Calculated properties

Ni$_4$Pt (space group I4/m, #87), (110) surface plane, film thickness 4.0 Å / PBEsol+SOC / E$_{vac}$ − E$_F$: 4.57 eV